compound & symmetry & system & functional & ionization energy [eV] \\
\hline
(0 1 0) Ta$_{2}$Se$_{3}$ surface & #11 & 10.1 Å thick & DFT (r2SCAN) & 4.64 \\
(1 0 0) GaAg$_{2}$BO$_{4}$ surface & #82 & 4.8 Å thick & DFT (r2SCAN) & 4.91 \\